At the LAK level, A15 Nb3Al (after r2SCAN structural relaxation) (remark: the lattice has imaginary phonons at 295 K in one or more functionals) shows an average Fermi velocity of 2.98 ×10⁵ m/s.
According to r²SCAN + SOC, C15 Laves phase BaPd2 (after r2SCAN structural relaxation) has an average Fermi velocity of 4.56 ×10⁵ m/s.
At the r2SCAN level, Ti2Rh6B (Fm-3m) (after r2SCAN structural relaxation) shows an average Fermi velocity of 4.70 ×10⁵ m/s.
According to LAK, KAu4In2 (I4/mcm) (after r2SCAN structural relaxation) has an average Fermi velocity of 9.91 ×10⁵ m/s.